{"compound": "P2 Y1 Zr1 (101̄0) surface", "space_group": "R3̄m", "system": "8.8 Å thick layer", "method": "r²SCAN", "work function [eV]": 3.86}
{"compound": "Y3RhIn2Al3", "space_group": "P31m", "method": "r²SCAN", "lattice constant a [Å]": 7.161, "lattice constant c [Å]": 4.418}